First-principles data

Cu4PdPt4 (space group I4/mmm), H_i^{×} defect, 27-atom cell, from the pure elements / DFT (PBEsol) / formation energy 0.10 eV
ordered PtS0.4Se0.6Te (space group P3m1), Se_Pt^{×} defect (site 2 of 5), 60-atom cell, from the pure elements / MS-PBEl (remark: doubtful: it includes the strain energy of another functional's geometry) / formation energy 1.87 eV